DFT results

When WC(11-20) with a trigonal GeO2(10-10) overlayer is calculated with r2SCAN+rVV10 (remark: this method missed its lab check), the out-of-plane static dielectric constant of the film is 6.43.

When Ru(10-10) with a BaZrO3(100) overlayer is calculated with r2SCAN+rVV10 (remark: it rests on a soft mode; this method missed its lab check), the out-of-plane static dielectric constant of the film is 49.1.

When Ni(111) with a rhombohedral Ga2O3(0001) overlayer is calculated with r2SCAN+rVV10 (remark: this method missed its lab check), the out-of-plane static dielectric constant of the film is 17.8.

We ran r2SCAN+rVV10 on Pm-3m BaZrO3(100) on I41/amd Mo2N(001) (remark: carriers leaked into the film; it rests on a soft mode; this method missed its lab check) and found that its out-of-plane static dielectric constant of the film is 49.1.

We ran r2SCAN+rVV10 on Rh(100) with a ScAlN2(010) overlayer (remark: this method missed its lab check) and found that its out-of-plane static dielectric constant of the film is 9.85.

When ZrN(100) with a BeO(11-20) overlayer is calculated with r2SCAN+rVV10 (remark: this method missed its lab check), the out-of-plane static dielectric constant of the film is 6.69.

When InSe monolayer with a LaOCl(001) overlayer is calculated with r2SCAN+rVV10 (remark: this method missed its lab check), the out-of-plane static dielectric constant of the film is 10.5.

When WSe2 monolayer with a monoclinic HfZrO4(10-2) overlayer is calculated with r2SCAN+rVV10 (remark: this method missed its lab check), the out-of-plane static dielectric constant of the film is 20.8.

We ran r2SCAN+rVV10 on P4/nmm LaOBr(001) on Fm-3m Ir(100) (remark: this method missed its lab check) and found that its out-of-plane static dielectric constant of the film is 11.1.

When Pt(100) with a La2Si2O7(001) overlayer is calculated with r2SCAN+rVV10 (remark: this method missed its lab check), the out-of-plane static dielectric constant of the film is 10.8.

We ran r2SCAN+rVV10 on Al(110) with an YScO3(001) overlayer (remark: this method missed its lab check) and found that its out-of-plane static dielectric constant of the film is 23.8.

We ran r2SCAN+rVV10 on RuAl(110) with a LaYO3(100) overlayer (remark: this method missed its lab check) and found that its out-of-plane static dielectric constant of the film is 27.4.